At the r²SCAN level, La3Rh9Sn3Si2 (space group P-62m) shows an average Bader volume of La of 19.1 Å³, an average Bader volume of Rh of 18.8 Å³, an average Bader volume of Sn of 18.1 Å³ and an average Bader volume of Si of 11.2 Å³.

At the r²SCAN level, NiAsSe (space group P2_13) shows an average Bader volume of Ni of 11.5 Å³, an average Bader volume of As of 18.1 Å³ and an average Bader volume of Se of 20.3 Å³.

According to r²SCAN+rVV10, CaInTe2 (space group P4/mmm) has an average Bader volume of Ca of 14.6 Å³, an average Bader volume of In of 23.8 Å³ and an average Bader volume of Te of 43.0 Å³.

According to r²SCAN, V12Si3As (space group Pmmm) has an average Bader volume of V of 11.2 Å³, an average Bader volume of Si of 17.4 Å³ and an average Bader volume of As of 18.6 Å³.

According to r²SCAN+rVV10, Cs2ZrI2Br4 (space group I4/mmm) has an average Bader volume of Cs of 38.7 Å³, an average Bader volume of Zr of 13.1 Å³, an average Bader volume of I of 47.6 Å³ and an average Bader volume of Br of 39.0 Å³.

According to r²SCAN, La2Ga3 (space group Cmce) has an average Bader volume of La of 25.0 Å³ and an average Bader volume of Ga of 24.2 Å³.

According to r²SCAN, Cu5Ge (space group C2/m) has an average Bader volume of Cu of 11.5 Å³ and an average Bader volume of Ge of 14.6 Å³.

At the r²SCAN level, CaNi2RuGa4 (space group R-3m) shows an average Bader volume of Ca of 15.0 Å³, an average Bader volume of Ni of 14.9 Å³, an average Bader volume of Ru of 16.1 Å³ and an average Bader volume of Ga of 17.1 Å³.

According to r²SCAN, Y3Ni4Zn7 (space group C2/m) has an average Bader volume of Y of 15.2 Å³, an average Bader volume of Ni of 16.9 Å³ and an average Bader volume of Zn of 16.0 Å³.

According to r²SCAN+U, K3Ca2UO6 (space group C2/m) has an average Bader volume of K of 18.7 Å³, an average Bader volume of Ca of 12.1 Å³, an average Bader volume of U of 15.7 Å³ and an average Bader volume of O of 16.3 Å³.

At the r²SCAN level, Ti4VMn5 (space group P4/mmm) shows an average Bader volume of Ti of 10.5 Å³, an average Bader volume of V of 11.7 Å³ and an average Bader volume of Mn of 16.6 Å³.

At the r²SCAN+rVV10 level, TiTe5 (space group Cm) shows an average Bader volume of Ti of 11.0 Å³ and an average Bader volume of Te of 34.8 Å³.

According to r²SCAN, Ti3WIr2 (space group P4/mmm) has an average Bader volume of Ti of 9.1 Å³, an average Bader volume of W of 20.5 Å³ and an average Bader volume of Ir of 21.5 Å³.

At the r²SCAN level, KNaGdTaO5 (space group P4/nmm) shows an average Bader volume of K of 19.9 Å³, an average Bader volume of Na of 8.0 Å³, an average Bader volume of Gd of 14.3 Å³, an average Bader volume of Ta of 10.4 Å³ and an average Bader volume of O of 15.9 Å³.

According to r²SCAN, Zn2BeWN4 (space group Pmn2_1) has an average Bader volume of Zn of 10.3 Å³, an average Bader volume of Be of 1.6 Å³, an average Bader volume of W of 11.3 Å³ and an average Bader volume of N of 13.6 Å³.

According to r²SCAN, Hf2BSb (space group P6_3/mmc) has an average Bader volume of Hf of 14.1 Å³, an average Bader volume of B of 16.9 Å³ and an average Bader volume of Sb of 28.7 Å³.

According to r²SCAN, SrPt2InSn (space group P21/m) has an average Bader volume of Sr of 19.2 Å³, an average Bader volume of Pt of 27.7 Å³, an average Bader volume of In of 21.2 Å³ and an average Bader volume of Sn of 20.8 Å³.

At the r²SCAN level, Sr3LaAl8 (space group P3m1) shows an average Bader volume of La of 24.8 Å³, an average Bader volume of Sr of 19.3 Å³ and an average Bader volume of Al of 24.6 Å³.

At the r²SCAN+rVV10 level, C12H8FN3 (space group P-1) shows an average Bader volume of C of 9.8 Å³, an average Bader volume of H of 6.2 Å³, an average Bader volume of N of 13.2 Å³ and an average Bader volume of F of 16.9 Å³.

At the r²SCAN+rVV10 level, Nb4MoSe10 (space group R3m) shows an average Bader volume of Nb of 13.8 Å³, an average Bader volume of Mo of 14.5 Å³ and an average Bader volume of Se of 26.1 Å³.

At the r²SCAN level, Zn3As2 (space group P42/nmc) shows an average Bader volume of Zn of 15.6 Å³ and an average Bader volume of As of 27.3 Å³.

At the r²SCAN level, SrSn3O4 (space group P-62c) shows an average Bader volume of Sr of 18.0 Å³, an average Bader volume of Sn of 23.5 Å³ and an average Bader volume of O of 14.2 Å³.

At the r²SCAN+rVV10 level, TaNb2Te6 (space group C2/m) shows an average Bader volume of Ta of 15.6 Å³, an average Bader volume of Nb of 15.7 Å³ and an average Bader volume of Te of 33.0 Å³.

At the r²SCAN+rVV10 level, Rb4Ba2SnP4 (space group Cc) shows an average Bader volume of Rb of 30.2 Å³, an average Bader volume of Ba of 29.7 Å³, an average Bader volume of Sn of 21.7 Å³ and an average Bader volume of P of 41.5 Å³.

According to r²SCAN+rVV10, Ba3Ce2ThBi6 (space group C2/m) has an average Bader volume of Ba of 30.5 Å³, an average Bader volume of Ce of 24.1 Å³, an average Bader volume of Th of 27.1 Å³ and an average Bader volume of Bi of 50.1 Å³.

According to r²SCAN+U, Tl2SrPu3O12 (space group P-1) has an average Bader volume of Tl of 30.6 Å³, an average Bader volume of Sr of 16.9 Å³, an average Bader volume of Pu of 13.5 Å³ and an average Bader volume of O of 15.3 Å³.

According to r²SCAN+rVV10, Ca3CdCl8 (space group R-3m) has an average Bader volume of Ca of 13.1 Å³, an average Bader volume of Cd of 16.1 Å³ and an average Bader volume of Cl of 32.6 Å³.

According to r²SCAN, Y4MgCo (space group F-43m) has an average Bader volume of Y of 23.1 Å³, an average Bader volume of Mg of 28.3 Å³ and an average Bader volume of Co of 32.8 Å³.

According to r²SCAN, SrGaGe3 (space group P2_1/m) has an average Bader volume of Sr of 19.2 Å³, an average Bader volume of Ga of 19.9 Å³ and an average Bader volume of Ge of 26.9 Å³.

At the r²SCAN level, NiTe (space group R3m) shows an average Bader volume of Ni of 12.6 Å³ and an average Bader volume of Te of 25.6 Å³.

According to r²SCAN+rVV10, C16H24Mn3N22O10 (space group P-1) has an average Bader volume of Mn of 9.9 Å³, an average Bader volume of C of 8.8 Å³, an average Bader volume of O of 16.7 Å³, an average Bader volume of N of 13.5 Å³ and an average Bader volume of H of 3.5 Å³.

According to r²SCAN, Sr2SF2 (space group P-3m1) has an average Bader volume of Sr of 17.8 Å³, an average Bader volume of S of 34.1 Å³ and an average Bader volume of F of 16.5 Å³.